Calculations on cubic Sc3VIr12 (space group Im-3m) with SOGGA yield an energy of formation of -0.55 eV per atom.
Calculations on monoclinic La6As2SbBiP2 (space group C2/m) with MACE-MPA-0 (machine-learned potential) yield an energy of formation of -1.39 eV per atom.
With DFT (LDA), we obtain for epsilon-Fe5Al8 (remark: doubtful: it includes the strain energy of another functional's geometry) an energy of formation of -0.31 eV per atom.
With DFT-HSE06, we obtain for rhombohedral La2Y3 (space group R-3m) (remark: doubtful: it includes the strain energy of another functional's geometry) an energy of formation of 0.03 eV per atom.
With r²SCAN+D3(BJ)-ATM, we obtain for Ba2Au6Tl3In3 (space group Pm) an energy of formation of -0.48 eV per atom.
Calculations on orthorhombic Sb2GeO5 (space group Cmc21) with MACE-MPA-0+D3(BJ) (machine-learned potential) yield an energy of formation of -1.63 eV per atom.
With DFT-r2SCAN, we obtain for ZnCd3Ta2N6 (space group C2/m) an energy of formation of -0.33 eV per atom.
With DFT-r2SCAN, we obtain for orthorhombic Cs2PdS2 (space group Immm) an energy of formation of -1.08 eV per atom.
Calculations on tetragonal NbAu4 (space group I4/m) with PET-OMat-S (machine-learned potential) yield an energy of formation of -0.05 eV per atom.
With DFT-r2SCAN, we obtain for trigonal Ti2TaAlC2 (space group P-3m1) an energy of formation of -0.87 eV per atom.
Calculations on monoclinic CoSbO4 (space group C2/c) with DFT (LDA) (remark: doubtful: it includes the strain energy of another functional's geometry) yield an energy of formation of -1.16 eV per atom.
With DFT-r2SCAN, we obtain for orthorhombic HfV2Ag2 (space group Cmcm) an energy of formation of 0.11 eV per atom.